DFT results

Q: What does harmonic transition-state theory on optB88-vdW//rev-vdW-DF2 give for CO2(ads) → CO(ads) + O(ads) over CO-precovered (6.6 per nm²) Al/Co-terminated CoAl(110) (slab cell with a surface area of 0.91 nm²) (remark: the same calculation in rev-vdW-DF2 missed its lab check on clean surfaces' barriers; the layer rearranges into a higher form than its reference, and a lower one may exist)?
A: The log10 of the forward rate constant in s⁻¹ (200 °C) is 10.1, the log10 of the forward rate constant in s⁻¹ (300 °C) is 10.6, the log10 of the forward rate constant in s⁻¹ (400 °C) is 11.0 and the log10 of the backward rate constant in s⁻¹ (300 °C, per site at unit coverages) is -2.0.